formula & symmetry & system & method & result \\
\hline
Ti3ZnO & Pm-3m & - & derived from r²SCAN and from the RPA on formation and cohesion (on r²SCAN's orbitals) & RPA correction to the DFT formation energy 0.078 eV per atom \\
ZnSO$_4$·H$_2$O & C2/c & (0 1 0) facet & r²SCAN+rVV10 & surface energy per unit area 0.7 J/m² \\